formula	space group	functional	remark	result
Mo2IrNi	P4/mmm, No. 123	r2SCAN	-	elastic modulus C13 220.5 GPa; elastic modulus C33 456.2 GPa; elastic modulus C44 176.3 GPa; Poisson's ratio (Voigt–Reuss–Hill average) 0.295; polycrystalline longitudinal sound velocity 6.009 km s⁻¹; shear sound speed (polycrystalline) 3.238 km s⁻¹
Li2BaSrSb2	P-3m1, No. 164	PBEsol	-	elastic modulus C13 22.02 GPa; elastic modulus C33 43.14 GPa; elastic modulus C44 29.96 GPa; Poisson's ratio (Voigt–Reuss–Hill average) 0.192; polycrystalline longitudinal sound velocity 3.864 km s⁻¹; shear sound speed (polycrystalline) 2.385 km s⁻¹
BaMgSnSe4	P4/nbm	PBEsol	-	elastic modulus C13 10.56 GPa; elastic modulus C33 60.30 GPa; elastic modulus C44 8.55 GPa; Poisson's ratio (Voigt–Reuss–Hill average) 0.276; polycrystalline longitudinal sound velocity 2.961 km s⁻¹; shear sound speed (polycrystalline) 1.648 km s⁻¹
Na2AuH5	I4mm, No. 107	PBEsol	-	elastic modulus C13 13.39 GPa; elastic modulus C33 34.48 GPa; elastic modulus C44 13.09 GPa; Poisson's ratio (Voigt–Reuss–Hill average) 0.246; polycrystalline longitudinal sound velocity 2.992 km s⁻¹; shear sound speed (polycrystalline) 1.736 km s⁻¹
Rb3KS2	P-4m2, No. 115	PBEsol	-	elastic modulus C13 11.04 GPa; elastic modulus C33 32.28 GPa; elastic modulus C44 6.87 GPa; Poisson's ratio (Voigt–Reuss–Hill average) 0.303; polycrystalline longitudinal sound velocity 3.268 km s⁻¹; shear sound speed (polycrystalline) 1.737 km s⁻¹
Te2As2S	R-3m	BEEF-vdW	-	elastic modulus C13 11.08 GPa; elastic modulus C33 23.21 GPa; elastic modulus C44 9.59 GPa; Poisson's ratio (Voigt–Reuss–Hill average) 0.222
ZnAl2SnP4	I-42m, No. 121	PBEsol	-	elastic modulus C13 60.48 GPa; elastic modulus C33 117.0 GPa; elastic modulus C44 55.89 GPa; Poisson's ratio (Voigt–Reuss–Hill average) 0.273; polycrystalline longitudinal sound velocity 6.239 km s⁻¹; shear sound speed (polycrystalline) 3.489 km s⁻¹
RbYTe2	R-3m, No. 166	PBEsol	-	elastic modulus C13 19.22 GPa; elastic modulus C33 51.12 GPa; elastic modulus C44 20.42 GPa; Poisson's ratio (Voigt–Reuss–Hill average) 0.252; polycrystalline longitudinal sound velocity 3.291 km s⁻¹; shear sound speed (polycrystalline) 1.895 km s⁻¹
Ba4SrTe5	R-3m, No. 166	rev-vdW-DF2	-	elastic modulus C13 24.70 GPa; elastic modulus C33 51.49 GPa; elastic modulus C44 29.08 GPa; Poisson's ratio (Voigt–Reuss–Hill average) 0.248; polycrystalline longitudinal sound velocity 3.467 km s⁻¹; shear sound speed (polycrystalline) 2.006 km s⁻¹
CaNi2Al	R-3m, No. 166	PBEsol	-	elastic modulus C13 25.46 GPa; elastic modulus C33 92.73 GPa; elastic modulus C44 20.71 GPa; unscreened plasma energy averaged over polarisation directions 5.272 eV; Drude plasma frequency for light polarized in the basal plane 6.103 eV; c-axis Drude plasma frequency 2.980 eV
InPO4 (indium phosphate)	I41/amd, No. 141	PBEsol	-	elastic modulus C13 126.6 GPa; elastic modulus C33 396.7 GPa; elastic modulus C44 69.69 GPa; Poisson's ratio (Voigt–Reuss–Hill average) 0.318; polycrystalline longitudinal sound velocity 6.667 km s⁻¹; shear sound speed (polycrystalline) 3.441 km s⁻¹
MoPd3	I4/mmm, No. 139	r2SCAN	-	elastic modulus C13 182.5 GPa; elastic modulus C33 319.0 GPa; elastic modulus C44 127.5 GPa; Poisson's ratio (Voigt–Reuss–Hill average) 0.320; polycrystalline longitudinal sound velocity 5.532 km s⁻¹; shear sound speed (polycrystalline) 2.846 km s⁻¹
NaBHfO4	I-4, No. 82	PBEsol	-	elastic modulus C13 31.88 GPa; elastic modulus C33 94.09 GPa; elastic modulus C44 20.25 GPa; Poisson's ratio (Voigt–Reuss–Hill average) 0.276; polycrystalline longitudinal sound velocity 4.395 km s⁻¹; shear sound speed (polycrystalline) 2.446 km s⁻¹
Mo3S5Se	R3, No. 146	GFN1-xTB (tight binding)	doubtful: it relaxed to a cell whose proportions differ from the given one's by over 8%	elastic modulus C13 13.32 GPa; elastic modulus C33 66.12 GPa; elastic modulus C44 2.79 GPa; Poisson's ratio (Voigt–Reuss–Hill average) 0.347
BaCa2Ag	P4/mmm	PBEsol	-	elastic modulus C13 12.04 GPa; elastic modulus C33 29.95 GPa; elastic modulus C44 11.33 GPa; unscreened plasma energy averaged over polarisation directions 3.173 eV; Drude plasma frequency for light polarized in the basal plane 3.329 eV; c-axis Drude plasma frequency 2.834 eV
Li4SrSb2	R-3m, No. 166	PBEsol	-	elastic modulus C13 9.61 GPa; elastic modulus C33 66.91 GPa; elastic modulus C44 20.21 GPa; Poisson's ratio (Voigt–Reuss–Hill average) 0.175; polycrystalline longitudinal sound velocity 4.244 km s⁻¹; shear sound speed (polycrystalline) 2.665 km s⁻¹
In2Al5Sb7	I-4m2, No. 119	PBEsol	-	elastic modulus C13 38.40 GPa; elastic modulus C33 73.54 GPa; elastic modulus C44 33.60 GPa; Poisson's ratio (Voigt–Reuss–Hill average) 0.278; empirical Vickers hardness estimate 3.975 GPa; polycrystalline longitudinal sound velocity 4.262 km s⁻¹
CaRuZn2	P4/mmm, No. 123	PBEsol	-	elastic modulus C13 63.31 GPa; elastic modulus C33 110.9 GPa; elastic modulus C44 59.02 GPa; unscreened plasma energy averaged over polarisation directions 3.028 eV; Drude plasma frequency for light polarized in the basal plane 3.013 eV; c-axis Drude plasma frequency 3.058 eV
CsNaHgTe2	I-4m2	vdW-DF-C09	-	elastic modulus C13 14.37 GPa; elastic modulus C33 31.26 GPa; elastic modulus C44 12.86 GPa; Poisson's ratio (Voigt–Reuss–Hill average) 0.259; polycrystalline longitudinal sound velocity 2.522 km s⁻¹; shear sound speed (polycrystalline) 1.439 km s⁻¹
CaBi2ZrO6	R-3, No. 148	PBEsol	-	elastic modulus C13 39.81 GPa; elastic modulus C33 129.8 GPa; elastic modulus C44 46.14 GPa; Poisson's ratio (Voigt–Reuss–Hill average) 0.260; polycrystalline longitudinal sound velocity 4.587 km s⁻¹; shear sound speed (polycrystalline) 2.611 km s⁻¹
InAl2NP2	I-4m2, No. 119	PBEsol	-	elastic modulus C13 77.45 GPa; elastic modulus C33 106.7 GPa; elastic modulus C44 50.97 GPa; Poisson's ratio (Voigt–Reuss–Hill average) 0.305; empirical Vickers hardness estimate 6.650 GPa; polycrystalline longitudinal sound velocity 6.386 km s⁻¹
Ti2Rh	I4/mmm	r2SCAN	-	elastic modulus C13 120.8 GPa; elastic modulus C33 250.3 GPa; elastic modulus C44 101.8 GPa; Poisson's ratio (Voigt–Reuss–Hill average) 0.277; polycrystalline longitudinal sound velocity 6.392 km s⁻¹; shear sound speed (polycrystalline) 3.549 km s⁻¹
WMoPt2	P4/mmm, No. 123	SOGGA	-	elastic modulus C13 224.3 GPa; elastic modulus C33 521.7 GPa; elastic modulus C44 215.6 GPa; Poisson's ratio (Voigt–Reuss–Hill average) 0.279; polycrystalline longitudinal sound velocity 5.408 km s⁻¹; shear sound speed (polycrystalline) 2.996 km s⁻¹
LiLaTe2	P-3m1, No. 164	PBEsol	-	elastic modulus C13 12.37 GPa; elastic modulus C33 59.10 GPa; elastic modulus C44 17.63 GPa; Poisson's ratio (Voigt–Reuss–Hill average) 0.239; polycrystalline longitudinal sound velocity 3.189 km s⁻¹; shear sound speed (polycrystalline) 1.868 km s⁻¹
Ga4AlP2As3	R3m, No. 160	PBEsol	-	elastic modulus C13 36.62 GPa; elastic modulus C33 154.0 GPa; elastic modulus C44 40.25 GPa; Poisson's ratio (Voigt–Reuss–Hill average) 0.249; empirical Vickers hardness estimate 6.907 GPa; polycrystalline longitudinal sound velocity 5.489 km s⁻¹
LiRhTe2	P-3m1, No. 164	PBEsol	-	elastic modulus C13 35.14 GPa; elastic modulus C33 49.71 GPa; elastic modulus C44 35.93 GPa; Poisson's ratio (Voigt–Reuss–Hill average) 0.248; polycrystalline longitudinal sound velocity 3.698 km s⁻¹; shear sound speed (polycrystalline) 2.142 km s⁻¹
PdAuAgIn	I-4m2, No. 119	PBEsol	-	elastic modulus C13 135.0 GPa; elastic modulus C33 164.7 GPa; elastic modulus C44 52.49 GPa; Poisson's ratio (Voigt–Reuss–Hill average) 0.398; polycrystalline longitudinal sound velocity 3.775 km s⁻¹; shear sound speed (polycrystalline) 1.553 km s⁻¹
Lu3Se2SF3	R32, No. 155	PBEsol	-	elastic modulus C13 46.99 GPa; elastic modulus C33 174.1 GPa; elastic modulus C44 47.49 GPa; Poisson's ratio (Voigt–Reuss–Hill average) 0.303; polycrystalline longitudinal sound velocity 4.486 km s⁻¹; shear sound speed (polycrystalline) 2.383 km s⁻¹
Zr2PdIn	P4/mmm, No. 123	PBEsol	-	elastic modulus C13 106.5 GPa; elastic modulus C33 178.7 GPa; elastic modulus C44 73.41 GPa; unscreened plasma energy averaged over polarisation directions 4.422 eV; Drude plasma frequency for light polarized in the basal plane 4.387 eV; c-axis Drude plasma frequency 4.490 eV
AsTeBr	P63mc, No. 186	rev-vdW-DF2	-	elastic modulus C13 13.60 GPa; elastic modulus C33 33.06 GPa; elastic modulus C44 12.91 GPa; Poisson's ratio (Voigt–Reuss–Hill average) 0.245
Ba3Lu4O9	R32	PBEsol	-	elastic modulus C13 59.87 GPa; elastic modulus C33 228.3 GPa; elastic modulus C44 43.84 GPa; Poisson's ratio (Voigt–Reuss–Hill average) 0.293; polycrystalline longitudinal sound velocity 4.832 km s⁻¹; shear sound speed (polycrystalline) 2.612 km s⁻¹
BaAgAl2	R-3m, No. 166	PBEsol	-	elastic modulus C13 18.35 GPa; elastic modulus C33 70.07 GPa; elastic modulus C44 19.18 GPa; unscreened plasma energy averaged over polarisation directions 4.455 eV; ρ0λ averaged over transport directions 14.14 10⁻¹⁶ Ω m²; ρ0λ within the basal plane 12.30 10⁻¹⁶ Ω m²